compound & symmetry & system & method & calculated VBM–CBM gap [eV] & experiment \\
\hline
YGeS & P4/nmm, no. 129 & (101) face, thickness t = 6.9 Å & GGA-PBEsol & 0.70 & - \\
BaTlAs & P3m1, no. 156 & (11-20) face, thickness t = 9.2 Å & HSE & 1.10 & - \\
Sc$_2$Mn$_2$Ga$_2$C & C2/m, no. 12 & (100) face, thickness t = 8.7 Å & r2SCAN+rVV10 & 0.00 & - \\
PbCN$_2$ & Pnma, no. 62 & freestanding sheet, 2L & HSE12s & 2.77 & - \\
BaGeO$_3$ & P2$_1$2$_1$2$_1$, no. 19 & (100) face, thickness t = 6.8 Å & HSE & 5.15 & - \\
Ag$_8$Cu & P-31m, no. 162 & (0001) face, thickness t = 20.8 Å & DFT-LDA & 0.00 & - \\
Ti$_2$Cu$_3$Si & P6$_3$/mmc, no. 194 & (10-10) face, thickness t = 12.6 Å & HSEsol & 0.00 & - \\
Rb$_2$AsOF$_5$ & I4mm, no. 107 & (100) face, thickness t = 5.9 Å & N12 & 3.70 & - \\
Au$_6$In$_3$Sb$_2$ & P2$_1$/c, no. 14 & (001) face, thickness t = 4.9 Å & GGA-PBEsol & 0.00 & - \\
MgZrSb & P4/nmm & (001) surface, 14.7 Å film & HSE & 0.00 & - \\
NaBGeO$_4$ & I-4, no. 82 & (100) face, thickness t = 12.1 Å & HSE & 3.99 & - \\
Zr3N4 & R-3m & (11-20) surface, 5.1 Å film & HSE & 1.52 & bulk Zr3N4 (cubic (c-Zr3N4), I-43d): band gap 1.6 eV \\
Zr$_4$SnC$_2$Se & P-6m2, no. 187 & (11-20) face, thickness t = 6.8 Å & HSE03 & 0.00 & - \\
WAg & Cmme, no. 67 & (010) face, thickness t = 8.9 Å & GGA-PBEsol & 0.00 & - \\
Hf$_3$ZrTi$_2$Ge$_3$ & Amm2, no. 38 & - & SG4 & 0.00 & - \\
Ni$_3$Bi$_2$Te$_2$ & C2/m, no. 12 & (110) face, thickness t = 11.3 Å & HSE & 0.00 & - \\